Calculated properties

With r²SCAN, we obtain for substitutional Al on the Si site (site 4 of 5) in ordered WGe0.25Si1.75 in P4mm, tetragonal (1 in 28) an a of 4.561 Å, a unit-cell parameter c of 7.879 Å, a doped-site bond distance d_avg, averaged over the 10 nearest neighbours of 2.659 Å and a relative change in mean atomic volume of 0.282 %. Calculations on LaRuPbSi in P2_1/m, monoclinic with r²SCAN yield an a of 4.562 Å, a unit cell dimension b of 4.411 Å, a unit-cell parameter c of 9.101 Å, a density ρ of 8.790 g/cm3, a ⟨d_NN⟩ of 2.642 Å and an average distance between La and its 14 nearest neighbours of 3.390 Å. With r2SCAN+D3(BJ), we obtain for substitutional Al on the Sn site (site 1 of 2) in Zr2TiSn2Se10 in P3m1, trigonal (1 in 6) an a of 3.751 Å, a unit-cell parameter c of 30.25 Å, a doped-site bond distance d_avg, averaged over the 6 nearest neighbours of 2.573 Å and a relative change in mean atomic volume of -2.305 %. With r2SCAN+D3(BJ), we obtain for substitutional As on the S site (site 4 of 4) in V2TaMoS8 in Pmm2, orthorhombic (1 in 16) an a of 3.259 Å, a unit cell dimension b of 11.95 Å, a unit-cell parameter c of 5.651 Å, a doped-site bond distance d_avg, averaged over the 3 nearest neighbours of 2.422 Å and a relative change in mean atomic volume of 1.537 %. Calculations on substitutional Bi on the Mn site (12-fold site) in tetramanganese nitride in Pm-3m, cubic (12.5% Bi) with PBEsol (remark: doubtful) yield an a of 3.782 Å, a doped-site bond distance d_avg, averaged over the 12 nearest neighbours of 2.674 Å and a relative change in mean atomic volume of 8.063 %. Calculations on LaTi2O6 in I-42m with r²SCAN yield an a of 5.445 Å and a unit-cell parameter c of 7.758 Å. Calculations on substitutional In on the Al site (site 2 of 2) in ordered Ga0.75Al0.25Se in P3m1, trigonal (25% In) with HSE06+D3 yield an a of 3.769 Å, a doped-site bond distance d_avg, averaged over the 4 nearest neighbours of 2.590 Å and a relative change in mean atomic volume of 0.907 %. With PBEsol, we obtain for Ru3IrCo3 in P3m1, trigonal an a of 2.640 Å and a unit-cell parameter c of 28.64 Å.